1. Sr2Cd3ZnGa4 [P-4m2]: WC (remark: doubtful: it includes the strain energy of another functional's geometry) formation energy -0.37 eV per atom
2. Zn5Zr4Hf [P4/mmm, No. 123]: DFT-PBEsol formation energy -0.28 eV per atom
3. Hg3Pb3S2Se4 [P-3m1, No. 164]: DFT-PBEsol formation energy -0.34 eV per atom
4. CuSn2 [Fm-3m]: DFT-r2SCAN formation energy 0.09 eV per atom
5. CoTeBr [P3m1, No. 156]: DFT-HSE06 (remark: doubtful: it includes the strain energy of another functional's geometry) formation energy -0.40 eV per atom
6. Pt3Mo [Pmmn, No. 59]: r2SCAN+SOC formation energy -0.28 eV per atom
7. Be2Pb3S5 [I4/mmm, No. 139]: DFT-PBEsol formation energy -0.39 eV per atom
8. Al4LaCa [F-43m, No. 216]: MACE-MPA-0 (machine-learned potential) formation energy -0.41 eV per atom
9. LiTa8 [I4/mmm, No. 139]: PET-OMAD-S (machine-learned potential) formation energy 0.16 eV per atom
10. CoSb2O6 [P-31m]: DFT-HSE06 (remark: doubtful: it includes the strain energy of another functional's geometry) formation energy -1.45 eV per atom
11. NiCo3Lu2Si4 [Ibam, No. 72], Ibam order with 25% unlike pairs: r2SCAN+rVV10 (remark: doubtful: it includes the strain energy of another functional's geometry) formation energy -0.80 eV per atom
12. IrGe4 [P3121]: OFR2 (remark: doubtful: it includes the strain energy of another functional's geometry) formation energy -0.16 eV per atom